TiRhAs (Pnma) / r2SCAN / crystal density: 8.36 g/cm3 / decomposition energy (negative if stable): 53 meV per atom / cohesive energy (E$_{coh}$): 5.29 eV per atom / density of states at the Fermi level: 0.14 per eV per atom
trigonal CsRb$_{2}$LuNb$_{2}$O$_{8}$ (P$\bar{3}$m1) / r2SCAN / crystal density: 4.99 g/cm3 / decomposition energy (negative if stable): -13 meV per atom / cohesive energy (E$_{coh}$): 5.85 eV per atom
rhombohedral Sc$_{2}$NbWC$_{3}$H (R3m) / r2SCAN / crystal density: 7.42 g/cm3 / decomposition energy (negative if stable): 86 meV per atom / cohesive energy (E$_{coh}$): 6.51 eV per atom / density of states at the Fermi level: 0.29 per eV per atom
trigonal Zn$_{2}$Cr$_{7}$Se$_{3}$S$_{6}$ (P$\bar{3}$1m) / r²SCAN+U / crystal density: 4.90 g/cm3 / decomposition energy (negative if stable): 113 meV per atom / density of states at the Fermi level: 0.37 per eV per atom
tetragonal TiTa$_{2}$C (P4/nmm) / PBEsol / crystal density: 12.34 g/cm3 / density of states at the Fermi level: 0.74 per eV per atom
Ta7Pb2C6 (P-3m1) / r2SCAN / crystal density: 13.62 g/cm3 / cohesive energy (E$_{coh}$): 7.67 eV per atom / density of states at the Fermi level: 0.281 per eV per atom
monoclinic Ti$_{14}$Sn$_{2}$O$_{3}$ (C2/m) / r2SCAN / crystal density: 5.50 g/cm3 / decomposition energy (negative if stable): 17 meV per atom / cohesive energy (E$_{coh}$): 5.33 eV per atom / density of states at the Fermi level: 0.57 per eV per atom
rhombohedral W$_{2}$NiC$_{3}$ (R3m) / r2SCAN / crystal density: 13.19 g/cm3 / cohesive energy (E$_{coh}$): 7.02 eV per atom / density of states at the Fermi level: 0.156 per eV per atom
NH4NaLi2Lu3Be2F17 (R3) / r2SCAN / crystal density: 4.69 g/cm3 / decomposition energy (negative if stable): 68 meV per atom / cohesive energy (E$_{coh}$): 5.02 eV per atom
C (Fd-3m) / r2SCAN / crystal density: 3.54 g/cm3 / decomposition energy (negative if stable): 113 meV per atom / cohesive energy (E$_{coh}$): 7.50 eV per atom [expt.: density 3.52 g/cm³ (diamond, natural), cohesive energy 711 kJ/mol (diamond, 0 K)]
cubic Zr$_{3}$NbO (Pm$\bar{3}$m) / r2SCAN / crystal density: 7.03 g/cm3 / decomposition energy (negative if stable): 96 meV per atom / cohesive energy (E$_{coh}$): 6.39 eV per atom / density of states at the Fermi level: 0.54 per eV per atom
rhombohedral BaTiO3 (R3m) / r2SCAN / crystal density: 5.94 g/cm3 / decomposition energy (negative if stable): -41 meV per atom / cohesive energy (E$_{coh}$): 6.46 eV per atom [expt.: BaTiO3 (tetragonal, P4mm): density 6.01 g/cm³ (single crystal)]
tetragonal BiGaGe$_{7}$O$_{18}$ (P4$_{2}$nm) / r2SCAN / crystal density: 6.72 g/cm3 / decomposition energy (negative if stable): 47 meV per atom / cohesive energy (E$_{coh}$): 4.78 eV per atom
tetragonal DyB2C (P42/mbc) / r2SCAN / crystal density: 7.59 g/cm3 / decomposition energy (negative if stable): -10 meV per atom / density of states at the Fermi level: 0.12 per eV per atom
orthorhombic V5CuB6 (Pmmn) / r2SCAN / crystal density: 5.96 g/cm3 / decomposition energy (negative if stable): 52 meV per atom / cohesive energy (E$_{coh}$): 6.13 eV per atom / density of states at the Fermi level: 0.37 per eV per atom
orthorhombic YB$_{3}$ (Amm2) / r2SCAN / crystal density: 4.58 g/cm3 / cohesive energy (E$_{coh}$): 6.27 eV per atom / density of states at the Fermi level: 0.183 per eV per atom
trigonal Sc$_{5}$Ti$_{6}$B$_{10}$C$_{6}$ (P$\bar{3}$m1) / r²SCAN+rVV10 / crystal density: 4.23 g/cm3 / decomposition energy (negative if stable): 27 meV per atom / cohesive energy (E$_{coh}$): 6.86 eV per atom / density of states at the Fermi level: 0.22 per eV per atom
tetragonal V$_{2}$W$_{2}$Re (I4/mmm) / r2SCAN / crystal density: 15.03 g/cm3 / decomposition energy (negative if stable): 9 meV per atom / cohesive energy (E$_{coh}$): 6.81 eV per atom / density of states at the Fermi level: 0.31 per eV per atom
B31 NiSi / r2SCAN / crystal density: 6.06 g/cm3 / decomposition energy (negative if stable): -28 meV per atom / cohesive energy (E$_{coh}$): 5.14 eV per atom / density of states at the Fermi level: 0.25 per eV per atom [expt.: density 5.93 g/cm³]
HfRu2RhIn2 (P4/mmm) / r2SCAN / crystal density: 11.91 g/cm3 / decomposition energy (negative if stable): 33 meV per atom / cohesive energy (E$_{coh}$): 5.38 eV per atom / density of states at the Fermi level: 0.29 per eV per atom
trigonal Ti$_{3}$CN (P3m1) / r²SCAN+rVV10 / crystal density: 4.86 g/cm3 / decomposition energy (negative if stable): 91 meV per atom / cohesive energy (E$_{coh}$): 6.72 eV per atom / density of states at the Fermi level: 0.44 per eV per atom
trigonal MgBe$_{2}$N$_{2}$ (P$\bar{3}$m1) / r²SCAN+rVV10 / crystal density: 3.09 g/cm3 / decomposition energy (negative if stable): -100 meV per atom / cohesive energy (E$_{coh}$): 5.09 eV per atom
tetragonal LiTa$_{6}$C$_{6}$F$_{2}$ (P$\bar{4}$m2) / PBEsol / crystal density: 11.88 g/cm3 / decomposition energy (negative if stable): 60 meV per atom / density of states at the Fermi level: 0.20 per eV per atom
cubic Zr$_{6}$Hg$_{2}$O (Fm$\bar{3}$m) / r2SCAN / crystal density: 9.00 g/cm3 / decomposition energy (negative if stable): 90 meV per atom / cohesive energy (E$_{coh}$): 4.94 eV per atom / density of states at the Fermi level: 1.15 per eV per atom
cubic MgS$_{2}$ (Pa$\bar{3}$) / r2SCAN / crystal density: 2.58 g/cm3 / decomposition energy (negative if stable): 5 meV per atom / cohesive energy (E$_{coh}$): 3.65 eV per atom
cubic LiZr$_{3}$O (Pm$\bar{3}$m) / r2SCAN / crystal density: 5.56 g/cm3 / cohesive energy (E$_{coh}$): 5.26 eV per atom / density of states at the Fermi level: 0.546 per eV per atom
tetragonal TiRh$_{3}$IrAl (P4/mmm) / r2SCAN / crystal density: 11.54 g/cm3 / decomposition energy (negative if stable): 47 meV per atom / cohesive energy (E$_{coh}$): 6.10 eV per atom / density of states at the Fermi level: 0.50 per eV per atom
monoclinic PbY$_{2}$TiTa$_{2}$O$_{12}$ (P2$_{1}$) / r2SCAN / crystal density: 7.42 g/cm3 / decomposition energy (negative if stable): 24 meV per atom / cohesive energy (E$_{coh}$): 6.72 eV per atom
trigonal Lu$_{2}$AgGa$_{3}$ (P3m1) / r2SCAN / crystal density: 9.37 g/cm3 / decomposition energy (negative if stable): 8 meV per atom / cohesive energy (E$_{coh}$): 3.91 eV per atom / density of states at the Fermi level: 0.22 per eV per atom
cubic TaRu$_{2}$Be (Fm$\bar{3}$m) / r2SCAN / crystal density: 12.04 g/cm3 / decomposition energy (negative if stable): 64 meV per atom / cohesive energy (E$_{coh}$): 6.50 eV per atom / density of states at the Fermi level: 0.76 per eV per atom
tetragonal TiW$_{2}$C (P4/nmm) / PBEsol / crystal density: 13.46 g/cm3 / density of states at the Fermi level: 0.45 per eV per atom
trigonal V$_{4}$N (P3$_{1}$21) / r2SCAN / crystal density: 6.12 g/cm3 / decomposition energy (negative if stable): 86 meV per atom / cohesive energy (E$_{coh}$): 5.28 eV per atom / density of states at the Fermi level: 0.60 per eV per atom